Calculated properties

compound; system; theory; distance between the manganese solute and its closest copper neighbor [Å]; distance between the manganese solute and its closest aluminum neighbor [Å]; net Bader charge of the Mn solute [e]; Hirshfeld magnetic moment of the manganese solute [Bohr magnetons]; Voronoi volume VV of solute Mn [Å³]
manganese substituting for copper at the Σ5 (310)[001] symmetric tilt grain boundary in θ-CuAl2; most favorable segregation site, 1 solute per 0.91 nm²; r²SCAN; 2.35; 2.42; -1.79; 2.73; 12.3